DFT results

Within TASK, interstitial C near the SiO2/4H-SiC interfaces on both polar faces (model 3) (1.3 Å into the amorphous SiO2 from interface 1, the Si face, (0001), of 4H-SiC against SiO2, bonded to 1 O + 1 Si at charge +2, bonded to 1 O + 2 Si at charge -2) (remark: one site in one model; shallow levels aren't counted; includes a wider rearrangement of the stack) is found to have a stable charge with the Fermi level at the VBM of 4H-SiC of 1 e and a stable charge with the Fermi level at the CBM of 4H-SiC of 0.00 e.